Bi7Br3 (C2/m), under an applied pressure of 3 GPa; GGA-PBEsol; density of states at the Fermi level 0.467 states/eV per atom
ZrN (P-6m2); GGA-PBE; density of states at the Fermi level 0.917 states/eV per atom; mean Fermi velocity 2.805 10⁵ m/s
CaF2-type NiSi2; r²SCAN; density of states at the Fermi level 0.268 states/eV per atom; mean Fermi velocity 6.619 10⁵ m/s; shear modulus (Hill average) 59.53 GPa; Young's modulus (Hill average) 159.3 GPa; elastic constant C11 207.4 GPa; elastic constant C12 141.9 GPa
VNiCu (Imm2), -3% uniaxial deformation along [001]; DFT-LDA (remark: doubtful: the k-mesh, or the interpolation on it, may be too coarse); density of states at the Fermi level 0.666 states/eV per atom
Heusler MgNi2In (Fm-3m); r²SCAN; density of states at the Fermi level 0.567 states/eV per atom; mean Fermi velocity 6.117 10⁵ m/s
Ta2CrC2 (R-3m); GGA-PBEsol; density of states at the Fermi level 0.579 states/eV per atom; spin polarisation near the Fermi level 62.02 %; largest spin moment on one atom 1.267 μB
CaGa5 (F-43m), under an applied pressure of 2 GPa; DFT-LDA; density of states at the Fermi level 0.596 states/eV per atom
hexagonal close-packed Pd; GGA-PBE (remark: doubtful); density of states at the Fermi level 2.636 states/eV per atom
Mg2LiSc3In2 (P-4m2); r2SCAN+rVV10; density of states at the Fermi level 0.701 states/eV per atom
ordered Ba0.5Sr0.5TaO3 (Amm2); GGA-PBEsol (remark: doubtful); density of states at the Fermi level 0.254 states/eV per atom
Fe2CoNi (P4/mmm); r2SCAN+rVV10; density of states at the Fermi level 0.898 states/eV per atom; mean Fermi velocity 3.706 10⁵ m/s; largest spin moment on one atom 2.844 μB
Nb2S5 (Cmmm); GGA-PBE; density of states at the Fermi level 0.652 states/eV per atom
CuZnH3 (Pm-3m); DFT-LDA; density of states at the Fermi level 0.239 states/eV per atom
Au2FI (Amm2); PBEsol+D3(BJ); density of states at the Fermi level 0.519 states/eV per atom; mean Fermi velocity 3.026 10⁵ m/s
CoAg (R-3m); LAK; density of states at the Fermi level 0.470 states/eV per atom; mean Fermi velocity 5.968 10⁵ m/s; spin polarisation near the Fermi level -46.40 %; largest spin moment on one atom 2.095 μB
MgSiN2 (P-6m2); PBEsol+D3(BJ); density of states at the Fermi level 0.652 states/eV per atom; mean Fermi velocity 1.779 10⁵ m/s
TaNbCN (Cm); DFT-LDA; density of states at the Fermi level 0.512 states/eV per atom; mean Fermi velocity 3.634 10⁵ m/s
NiPtGeSi (Pm); GGA-PBE; density of states at the Fermi level 0.318 states/eV per atom
Pb2CGe (R3m), under +1.8% shear between [0001] and [1-100]; SCAN; density of states at the Fermi level 0.232 states/eV per atom
ZrTa3C4 (Pmmm); r²SCAN (remark: doubtful: the k-mesh, or the interpolation on it, may be too coarse); density of states at the Fermi level 0.335 states/eV per atom
LaN (Fm-3m), at the lattice parameters of InN; GGA-PBE; density of states at the Fermi level 0.402 states/eV per atom; mean Fermi velocity 6.922 10⁵ m/s; shear modulus (Hill average) 59.72 GPa; Young's modulus (Hill average) 169.6 GPa; elastic constant C11 624.9 GPa; elastic constant C12 215.4 GPa
FeMn7C2 (P4/mmm); DFT-LDA (remark: doubtful); density of states at the Fermi level 0.915 states/eV per atom; spin polarisation near the Fermi level 58.59 %; largest spin moment on one atom 2.577 μB
VSiC2 (P63mc), at the lattice parameters of ZrSiC2; GGA-PBEsol; density of states at the Fermi level 0.689 states/eV per atom; spin polarisation near the Fermi level 83.89 %; largest spin moment on one atom 0.754 μB
Ti2Fe4SnC (P4/mmm), under an applied pressure of 5 GPa; r²SCAN; density of states at the Fermi level 0.098 states/eV per atom